AlAs2Ga2InSb2 (space group Cm) was studied in HSE06, where its lowest optical-branch frequency at the BZ center (negative for an imaginary mode) equals 50.07 cm^-1.

Within r2SCAN, Cd2Zn3S2Se3 (space group R3m) (-2% biaxial strain in the (11-20) plane) is found to have a lowest optical-branch frequency at the BZ center (negative for an imaginary mode) of 27.36 cm^-1.